With MACE-MPA-0 (machine-learned potential), we obtain for tetragonal SrMgZnGa<sub>2</sub> (I-4m2) an elastic stiffness constant C<sub>44</sub> of 33.96 GPa, a Poisson's ratio (Voigt–Reuss–Hill average) of 0.247, a longitudinal acoustic velocity (polycrystalline average) of 4.080 km/s, a v<sub>t</sub> (polycrystal) of 2.365 km/s and a Θ<sub>D</sub> (elastic) of 275.6 K.

Calculations on rhombohedral In<sub>2</sub>Al<sub>3</sub>P<sub>2</sub>Sb<sub>3</sub> (R3m) with PET-OMat-S (machine-learned potential) yield an elastic stiffness constant C<sub>44</sub> of 24.71 GPa, a Poisson's ratio (Voigt–Reuss–Hill average) of 0.273, a H<sub>V</sub> (empirical estimate) of 4.089 GPa, a longitudinal acoustic velocity (polycrystalline average) of 4.495 km/s, a v<sub>t</sub> (polycrystal) of 2.512 km/s and a Θ<sub>D</sub> (elastic) of 272.4 K.